DFT results

Formula	Space group	Method	net magnetic moment μ [Bohr magnetons per atom]
cubic ordered Ba₀.₂₅Sr₀.₇₅MnO₃	Im3̄m, #229	r²SCAN+U	0.00
cubic Ba₂RuH₆	Fm3̄m, #225	r2SCAN meta-GGA	0.00
monoclinic LiCdTiNbO₆	Pc, #7	HSE06 hybrid DFT	0.00
cubic YB₆ (yttrium hexaboride)	Pm3̄m, #221	r2SCAN meta-GGA	0.00
tetragonal Au₃SbO₄	I4̄2m, #121	r2SCAN meta-GGA	0.00
hexagonal SrAl₂O(BO₃)₂	P6₃22, #182	r2SCAN meta-GGA	0.00
orthorhombic ordered NiAlGe₀.₅Si₀.₅	Pnma, #62	r2SCAN meta-GGA	0.00
trigonal NaYMg₂S₄	P3̄m1, #164	r2SCAN meta-GGA	0.00